methylated amorphous SiO2 (a model of SiOCH), with 2.8 Si-CH3 and 1.4 OH per nm², reaction O-H* + GeCl4 → O-GeCl3* + HCl, 1.45 nm² cell by ωB97M-V//r²SCAN+rVV10 with a CCSD(T) cluster correction (remark: r2SCAN+rVV10 missed its lab check on barriers; one patch of a glass that a learned potential made; the slab may have a lower form) => transition-state energy relative to the separated reactants 0.75 eV